formula & system & functional & remark & Gibbs energy of activation at 25 °C taken as the largest increase from the reactants or any preceding minimum [kJ/mol] \\
\hline
aqueous reaction Si(CH3)(OH)2-CH3 + H2O (Si–C cleavage, low-k organosilicate cluster model) & 3 additional explicit water molecules, pure water, direct pathway without an adduct, not the lowest path found & DLPNO-CCSD(T)/CBS//B3LYP-D4 plus ωB97M-V/SMD solvation & this method missed its lab check & 230.8 \\